First-principles data

HSE06 run on AuZn2Al [I-4m2], with the lattice vectors of CuZn2Al finished: DOS within ~0.2 eV of E_F = 0.314 states/eV per atom, ⟨v_F⟩ = 10.31 10⁵ m/s
LDA run on HfGeO4 [Cmmm] finished: harmonic mean of the directional hole effective masses = 1.680 m₀